Computed values

Task: estimate the TASK on r2SCAN geometries result for the monoclinic β polymorph of Ga2O3 (C2/m) with Ga-site V doping (site fraction 8.33%, dopant density 3.2×10²¹/cm³) (periodic array of neutral dopants, site beside 6 O, at the undoped r2SCAN lattice, no spin-orbit coupling) (remark: not checked against measurements).
Answer: computed mean E − E_VBM of the second-lowest majority-spin V d level in the gap 3.50 eV, computed bottom of the second-lowest majority-spin V d level in the gap (above the valence band edge) 3.45 eV, computed top of the second-lowest majority-spin V d level in the gap (above the valence band edge) 3.52 eV, filling of the second-lowest majority-spin V d level in the gap 0.0 % and share on V of the second-lowest majority-spin V d level in the gap 89 %